Simulation summary

The reaction N2H4(g) → N2H3* + H* (dissociative adsorption; N2H3 goes to the Al atom and H to the N atom) at two bonded surface atoms (bare Al and bare N) on clean AlN(11-20) (1.07 nm² cell) was studied in r²SCAN+rVV10 (remark: this method missed its lab check on barriers), where its transition-state energy above the adsorbed reactants equals 1.73 eV, its barrier height measured from the separated reactants equals -0.83 eV and its Ea (reverse) equals 1.24 eV.

the reaction Ti(CH3)2Cp2(g) + 6 SiH2I2(g) → TiSi2(s) + 6 C2H4(g) + 4 SiI2(g) + 4 HI(g) was studied in ωB97M(2) with measured sublimation enthalpies and rev-vdW-DF2's formation energy of the solid (remark: the same calculation in ωB97M-V missed its lab check), where its enthalpy of reaction at 298 K equals 9.12 eV.

The point defect Se(O) in wurtzite BeO was studied in DD-RSH-CAM, where its zero-phonon transition energy for electron capture by the q = +1 defect equals 8.12 eV, its reorganisation energy λ for electron capture by a centre of charge +1 equals 1.58 eV, its mean phonon energy of the q → q − 1 electron-capture transition with q = +1 equals 92 meV, its lower limit of the Huang-Rhys parameter for electron capture at q = +1 equals 17.1, its classical NMP barrier (e⁻ capture, initial charge state +1) equals 6.79 eV and its emission peak energy for radiative electron capture in charge state +1 equals 6.55 eV.

Within r2SCAN meta-GGA, the (O(i) + V(Ge)) complex in zinc blende SiGe [F-43m] (an ordered alloy, charge 0, C2v symmetry, local vibrational mode: the 3rd highest of 5, mostly of atoms other than the defect's O) is found to have a harmonic wavenumber ν̃ of 423 1/cm, a vibrational wavenumber in the harmonic approximation using a cell with 64 sites and a single k point of 426 1/cm and a harmonic vibrational frequency with ¹⁸O substituted for ¹⁶O at the defect O atom of 422 1/cm.

The (V(N) + Mn(Ga)) complex in wurtzite GaN [P63mc] (charge +3, spin 2, about Cs symmetry, nucleus: Ga with 4 N at 1.94 to 1.97 Å, 3.34 Å from the atom with the most spin) was studied in DD-PBE0 on HSE06 geometries (remark: the isotropic part lacks core polarization), where its ⁶⁹Ga isotropic hyperfine coupling equals 19.6 MHz and its anisotropic part (A∥ − a_iso)/2 of the ⁶⁹Ga hyperfine interaction equals 1.15 MHz.

Within r²SCAN ΔSCF on r²SCAN+rVV10 geometries, a Si atom (in Cl2HSi; bonded to H and 2 Cl, and to O of the surface) of reacted SiHCl3 (split into Cl2HSi (on O) and Cl (on Al)) on amorphous Al2O3 with 7.2 F per nm² (coverage 0.90 per nm²) (remark: its lab check passed, but had no case like this; one small patch, and a learned potential made the glass; the surface is metastable, as it has a lower form; other products may be lower) is found to have a binding energy Eb of the silicon 2p3/2 level with respect to the vacuum level of the surface without adsorbates (calibrated to one measured line) of 109.09 eV.

Within r²SCAN molecular dynamics, one impact of a neutral 35 eV Ar atom on bare TiN(100) slab (incident along the normal, aimed at a point 0.1 Å from the middle of the widest gap between the top atoms, on a line that passes 1.40 Å from N at the top and 1.58 Å from N at the top, slab at 0 K, depths below the host's highest atom, negative above it) (remark: one trajectory, not a mean) is found to have a kinetic energy of the substrate at t = 1 fs of 0.00 eV, a kinetic energy of the substrate at t = 6 fs of 0.00 eV, a kinetic energy of the substrate at t = 11 fs of 0.00 eV, a kinetic energy of the substrate at t = 16.1 fs of 0.03 eV, a kinetic energy of the substrate at t = 21.4 fs of 0.69 eV and a kinetic energy of the substrate at t = 26.5 fs of 3.81 eV.

As on Si's site near the interface of pseudomorphic Si0.75Ge0.25 on Si(001) (2.0 Å into the Si from interface 1, at a site bonded to 4 Si, Fermi level at the VBM of Si0.75Ge0.25, against grey As and Si) was studied in r2SCAN meta-GGA (remark: one site in one model; not checked against measurements), where its formation energy (q = +1) equals 0.01 eV.

The Cu-F pair (Cu on Ru's site and F off-centre on a vacant Ru site) in Ru [P63/mmc] (96-site supercell, 2.19 Å apart, on lattice sites 2.71 Å apart, sharing 3 host neighbours, F beside 3 Ru) was studied in RPBE on rescaled r²SCAN geometries (remark: the same calculation in r2SCAN missed its lab check on indium's pairs in Cu and Ag; may include binding to the vacancy beside F), where its binding energy (positive for attraction) equals 0.365 eV.

Within LAK on r²SCAN geometries, an O atom (bonded to 2 In and 1 Ga; 3.90 Å from the defect) at an O vacancy holding one H (charge +1; as H on metal; the missing O was bonded to 1 Ga and 2 Zn; nearest metals Ga at 1.9 Å, Zn at 1.9 Å, Zn at 2.5 Å, Ga at 3.3 Å and Zn at 3.4 Å) in amorphous multicomponent oxide with In, Ga and Zn cations in a mole ratio of 1:1:2 (remark: such values missed their lab check; a learned potential made the glass) is found to have a ¹⁷O QCC (C_Q) of 4.68 MHz.

O hopping between interstitial positions in Ta2C [P-3m1] (at the highest saddle for diffusion in three dimensions, O next to 6 Ta, host C displaced off the lattice sites) was studied in r2SCAN meta-GGA (remark: rough, from a coarse k-mesh), where its relaxation volume equals 8.7 Å3.

Au on Mg's site in Mg3CdTe4 [P-43m] (an ordered alloy, with chemical potentials relative to the elements of 0 eV for Au and 0 eV for Mg) was studied in r²SCAN+rVV10 with HSE06 band edges (remark: an unsure finite-size correction; not checked against measurements), where its E_form at the VBM (q = +3) equals 3.22 eV.

The reaction Ga-O-H* + SiCl4 → Ga-O-SiCl3* + HCl (next cycle's ligand exchange; following O-H* + GaMe3 → O-GaMe2* + CH4 and then O-GaMe2* + H2O → O-GaMe(OH)* + CH4 and then O-GaMe(OH)* + H2O → O-Ga(OH)2* + CH4; the grafted Ga is bonded to one O and one OH of the surface) on α-cristobalite SiO2(101) at a hydroxyl coverage of 4.9 nm⁻² (one OH per silanol Si) (1.63 nm² cell) was studied in RPBE//r²SCAN+rVV10 (remark: not checked against measurements; the starting surface has a lower form), where its initial-state adsorption energy ΔE_ads (negative if energetically favourable) equals 0.23 eV, its reaction energy from separated reactants to separated products equals -0.27 eV, its net energy change from isolated reactants to isolated products at the most favorable site examined equals -0.21 eV, its energy of the adsorbed products relative to the separated reactants, prior to desorption equals -0.24 eV and its desorption energy of the gas-phase product equals -0.03 eV.

Within ωB97M-V//ωB97X-D3(BJ), the gas-phase reaction MoOCl3 + (CH3)2NNH2 → MoO(CH3N(CH3)NH)Cl2 + HCl (remark: this method missed its lab check on activation energies) is found to have an activation enthalpy at 298 K relative to the separated reactants on the doublet surface of -26.8 kJ/mol.

Within LAK on r²SCAN geometries, an O atom (bonded to 2 In and 1 Zn; 3.59 Å from the defect) at an O vacancy holding two H (charge +2; as one H on metal and a hydroxyl; the missing O was bonded to 3 In; nearest metals In at 2.0 Å, In at 2.3 Å, In at 2.7 Å, Zn at 2.8 Å and In at 3.5 Å) in amorphous In-Zn oxide (In:Zn = 5:1) (remark: such values missed their lab check; a learned potential made the glass) is found to have a ¹⁷O QCC (C_Q) of 3.41 MHz.

Within PBEsol on r²SCAN geometries, the point defect Ti(Au) in AuAl2 [Fm-3m] (rich limits set by the pure elements or spontaneous vacancies, ignoring other compounds) (remark: not checked against measurements) is found to have a solution energy of Ti under Au-rich conditions, relative to bulk Ti of 3.60 eV and a solution energy of Ti under Al-rich conditions, relative to bulk Ti of 2.24 eV.

Within HSE06 hybrid DFT, C on N's site next to S on N's site in BN [F-43m] (charge +1, spin 1/2, about Cs symmetry, nucleus: B with 3 N at 1.56 to 1.59 Å and 1 C at 1.57 Å, 1.57 Å from the atom with the most spin, mean of 2 alike) (remark: in a test radical the isotropic part was over 25% off the all-electron value) is found to have an A(¹¹B) principal value (smallest in magnitude) of -9.25 MHz, an intermediate-magnitude principal value of the ¹¹B hyperfine tensor of -13.0 MHz, a largest-magnitude principal value of A(¹¹B) of -13.9 MHz and a core-polarization contribution to the ¹¹B isotropic hyperfine coupling constant of 1.32 MHz.

Within optB88-vdW//rev-vdW-DF2, BH3* → BH2* + H* on Mo(321) precovered with 3.0 (CH3)3CN/nm² (1.67 nm² cell) (remark: not checked against measurements; the layer rearranges into a lower form than its reference; the layer has a lower arrangement that the search missed; the search may have missed a lower arrangement of the layer) is found to have a ΔrE for separately adsorbed species of -0.71 eV.

Within RPBE, the Σ3 (110) twist grain boundary in fcc Au (remark: the same calculation in r2SCAN missed its lab check) is found to have a grain boundary energy per unit area of 0.238 J/m².

the polar Pca2₁ phase of ZrO2 with 3.12 cat.% Zn and compensating vacancies on 1.56% of O sites ((111) film at -2% biaxial strain, one quasi-random Zr31ZnO63 cell, uniform polarization reversal with the polar and spacer layers swapping roles) was studied in r2SCAN meta-GGA (remark: not checked against measurements), where its polarization switching barrier equals 33.2 meV per formula unit, its E_reversed − E_initial (dopants fixed in place) equals 26.3 meV per formula unit and its spontaneous polarisation along c, taken as half the switched charge equals 50.2 μC/cm².

Within HSE06 on r²SCAN geometries, an In atom (bonded to 6 O; 3.40 Å from the defect) at interstitial H (charge -1; as a hydroxyl; nearest metals Ga at 2.4 Å, In at 2.8 Å, Ga at 2.9 Å, Ga at 3.1 Å and Ga at 3.4 Å) in amorphous In-Ga mixed oxide with a molar In-to-Ga ratio of 1:2 (remark: such values missed their lab check, which had only other elements; a learned potential made the glass; metals trap two of the electrons, and in HSE06 such forms are almost never as stable as charge +1) is found to have a nuclear quadrupole interaction constant C_Q(¹¹⁵In) of 336 MHz.

atomic hydrogen on the nickel/silicon-terminated NiSi(111) surface precovered with chlorine at 6.9 atoms/nm² (1.16 nm² cell) was studied in rev-vdW-DF2 (remark: this method missed its lab check on clean surfaces; the layer rearranges into a higher form than its reference, and a lower one may exist), where its formation energy with H2(g) as the reference state equals 0.03 eV and its shift in adsorption energy vs. the clean surface (positive if weaker) equals 0.64 eV.

Within r²SCAN+rVV10 on rev-vdW-DF2 geometries, an ordered monolayer of the phosphonic acid C8H19O3P (R-PO(OH)2 → RPO3H* + H*, R = octyl, H* on a surface anion) on bare tetragonal SrTiO3(001), SrO-ended (2.2 molecules per nm², 2 per cell) (remark: not checked against measurements; protons moved, so the layer isn't quite the equation's product; includes a rearrangement of the surface) is found to have a reaction energy per molecule relative to the uncoated surface and gas-phase molecules (negative = favorable) of -4.23 eV.

Within CCSD(T)//ωB97X-D3(BJ), the gas-phase proton-transfer reaction MoCl3F2 + HF → MoCl2F3 + HCl (remark: the same calculation in ωB97M-V missed its lab check on transition metals' reaction enthalpies) is found to have a ΔrH(298 K) of 1.6 kJ/mol.

a regular gallium–oxygen bond near the interface of amorphous SiO2 on β-Ga2O3(-201) (0.0 Å into the β-Ga2O3 from interface 1, total charge 0, reaction: Ga-O + NH3 → Ga-NH2 + H-O) was studied in HSE06 hybrid DFT (remark: one path at one site in one model; an end point may not be fully relaxed; the path dips below its start; not checked against measurements), where its reaction energy, ΔE equals 0.45 eV.

Within DD-r²SCAN, the (V(N) + B(Si)) complex in sinoite (Si2N2O) (in its lowest form at each charge) (remark: not checked against measurements) is found to have a P_min (q = 0), lowest principal value of the elastic dipole tensor Pij (P > 0 for expansion) of -24.6 eV, a P2 (q = 0), elastic dipole tensor eigenvalue with P1 ≤ P2 ≤ P3 (positive for expansion) of -9.0 eV and a largest principal value of the elastic dipole tensor in charge state 0 (positive for lattice expansion) of 3.1 eV.

Within r2SCAN meta-GGA, the (O(As) + Be(Al)) complex in cubic AlAs (charge 0, atom: O with 3 Al at 1.92 Å, part of the defect) is found to have a net Bader charge on O in the ground state of -1.72 e.

the reaction HfH(cyclo[CCHCHCHCH])Cp(NH)Cl* → Hf(cyclo[CCHCHCHCH])Cp(NH)Cl* + H* on Hf/N-terminated HfN(100) was studied in RPBE//rev-vdW-DF2 (remark: the saddle has no imaginary mode on a rigid slab), where its Ea from the adsorbed reactant equals 1.01 eV.

Within ωB97X-D3(BJ), the transition state of the gas-phase ligand exchange Ni(acac)2 + AlH(CH3)2 → NiH(acac) + Al(acac)(CH3)2 (triplet path, step 2 of 2; acac: acetylacetonate) is found to have a r_Al–O (bond formed during the reaction) of 1.82 angstrom and a Mayer bond order of the Al–O bond formed in the reaction of 0.92.

Within r2SCAN meta-GGA, Cu3Sn [Pmmn] (D0a structure, axes b < c < a, in shear on (010) along [001], other stresses relaxed) is found to have a relative volume change at 13.1% shear strain of 0.5 % and a relative volume change at 14% shear strain of 0.5 %.

Within LAK on r²SCAN geometries, the O atom (of those within 4 Å) whose 1s level changes most at an O vacancy (charge +2) in amorphous In-Zn mixed oxide with a molar In-to-Zn ratio of 1:3 (remark: such values missed their lab check; a learned potential made the glass; some sites include a lasting rearrangement of the glass) is found to have a mean magnitude of the nuclear quadrupole coupling constant C_Q of ¹⁷O over the 8 sites bonded to 4 Zn of 2.88 MHz.

one Pd atom on free-standing monolayer 1H-MoS2 with two S vacancies, one in each face and as close as they can be, at 4% biaxial tension was studied in rev-vdW-DF2 on r²SCAN+rVV10 geometries (remark: the same calculation in r2SCAN+rVV10 missed its lab check), where its depth of the deepest binding site below the free-atom energy (positive if bound) equals 4.28 eV, its saddle-point energy for permeation relative to the free atom equals -2.95 eV, its energy at the most stable site relative to an adatom on the pristine sheet equals -1.70 eV and its energy of the penetration transition state referenced to the adatom on the pristine sheet equals -0.37 eV.